First-principles data

According to DFT (PBE), tetragonal Mn$_{2}$PdZn (P4/mmm) ((001) biaxial strain, ε = +0.5%) has a magnetization M of 0.00 Bohr magnetons per atom.
According to PET-OMat-S+D3(BJ) (machine-learned potential), MgSn2Zn3Se6 (P31m) (remark: without LO-TO splitting) has a highest-frequency Γ mode without LO–TO splitting of 275 cm-1.